{"compound": "amorphous Hf41Si11N48 with one Hf atom replaced by Ga", "system": "mean over sites", "method": "PBEsol on r2SCAN geometries", "remark": "not checked against measurements; a learned potential made the glass; some hops differ from the host atom's; only 1 site gave a value; sites were chosen for an easy hop of the host's atom", "binding energy to a neighbouring Hf vacancy (positive if they attract) [eV]": -0.13, "activation energy of the vacancy hop relative to Hf's own (barrier difference less binding) [eV]": -0.89}